r²SCAN gives K₂Bi₂Cr₂O₇ (C2/m) a highest spin moment of any atom of 2.670 μB.
PBEsol gives Pt₂CuIn (P4/mmm) a unit cell dimension a of 4.009 angstrom, a c of 3.779 angstrom, a crystal density of 15.55 g/cm³ and an average nearest-neighbour interatomic distance of 2.754 angstrom.
LDA gives SrCaPt₃O₈ (R3m) an average volume per atom of 13 Å3/atom.
PBE predicts that KIrIn (F4̄3m) has a crystal density of 7.274 g/cm³, an average nearest-neighbour interatomic distance of 2.950 angstrom, a unit cell dimension a of 6.812 angstrom and a mean distance between the iridium site and the 8 closest atoms of 2.950 angstrom.
LDA gives Mn₂FeCo (Pmmm) (under biaxial strain of +0.5% in the (001) plane) a magnetic moment per atom of 1.6 μB per atom.
PET-OMAD-S (machine-learned potential) gives beta-NaFeO2-type MgSiN₂ (under biaxial strain of +0.5% in the (010) plane) an average volume per atom of 11 Å3/atom.
r²SCAN predicts that HfNbW₂Mo₂ (Imm2) has an average volume per atom of 18 Å3/atom.
PBEsol gives Cu₅NiSn₂ (Pm) (+1.6% [001] uniaxial strain, lateral dimensions fixed) a computed E_gap of 0.0 eV.
PW91 predicts that NbZrN₂ (P6̄m2) has a formation energy of -1.6 eV atom⁻¹.
LDA gives a two-dimensional structure of BiSbS₃ a computed direct gap E_g,dir of 1.163 eV.
PBE predicts that Ni₂Cu₃Al₂ (R3m) (under biaxial strain of -3% in the (0001) plane) has a N(E) within ~0.2 eV of E_F of 0.489 states/eV per atom.
PBE gives MnCoNi₂B₄ (Pm) an average volume per atom of 8 Å3/atom.
In the lab, InSe (R3m) shows a smallest direct gap of 1.35 eV (rhombohedral). LDA gives γ-InSe (R3m) a computed direct gap E_g,dir of 0.199 eV.
r²SCAN+rVV10 predicts that Rb₄Pd₃Ni₃S₈ (C2) (under biaxial strain of -1% in the (001) plane) (remark: doubtful) has a directionally averaged hole effective mass (harmonic mean) of 2.578 m0.
PBE predicts that YSc₃InN₅ (Cm) (remark: doubtful: it includes the strain energy of another functional's geometry) has a formation energy of -1.4 eV atom⁻¹.
PBE gives YFe₃ (R3̄m) (under biaxial strain of -0.8% in the (0001) plane) a strain along the (0001) plane normal of 0.523 %.